Simulation summary

r2SCAN predicts that P at the N position in Ti$_{5}$C$_{4}$N [R-3m] (1 out of 4) has a lattice constant a of 3.080 Å, a lattice constant c of 37.59 Å, a mean distance from the doped site to its 6 nearest neighbours of 2.312 Å and a change in volume per atom of 2.912 %.
PBEsol gives a (100) surface slab of SrAg$_{2}$GaSi (ca. 9 Å thick, in the ordered crystal's own setting, outermost Ag sites occupied by Pd) a density of states within about 0.2 eV of the Fermi level of 0.480 states/eV per atom.
HISS predicts that Ba$_{2}$AgIn$_{2}$ [C2/m] has a theoretical band gap of 0.0 eV.
BEEF-vdW gives the (001) surface of NiCu3 [Pmmn] (4.3 Å film) a density of states within about 0.2 eV of the Fermi level of 0.533 states/eV per atom.